First-principles data

## α-Al₂O₃(0001) slab with a fluorinated surface holding 10.2 F per nm², ligand transfer F* + SiCl(CH3)3 → Cl* + SiF(CH3)3, which hands Cl to a top Al atom (originally bonded to 2 O and 2 F), cell area 1.37 nm²
r²SCAN+rVV10 results
remark: the starting site has a lower form
Bader charge of the reacting Al atom in the activated complex: 2.58 e
Bader charge of the reacting F atom in the activated complex: -0.89 e
Bader charge of the reacting Si atom in the activated complex: 2.88 e
Bader charge of the reacting Cl atom in the activated complex: -0.77 e

## bare Ta(110), reaction AlMe2(OiPr) → AlMe(OiPr)* + Me* (dissociative adsorption), 1.23 nm² cell
r²SCAN+rVV10 results
remark: the saddle may be that of another motion
net charge of the reacting Al atom from Bader analysis of the transition state: 1.74 e
net charge of the reacting C atom from Bader analysis of the transition state: -0.74 e